- (112̄1)-oriented hexagonal Co₂ErFe₃ surface [P6/mmm], slab: large: learned potential, on a structure that it relaxed and DFT didn't H<sub>2</sub>O adsorption energy from a machine learning potential (structure relaxed with that potential, not DFT) -0.94 eV, NH<sub>3</sub> adsorption energy from a machine learning potential (structure relaxed with that potential, not DFT) -1.14 eV, MLIP adsorption energy difference (H<sub>2</sub>O minus NH<sub>3</sub>) on an MLIP-relaxed structure without DFT relaxation 0.193 eV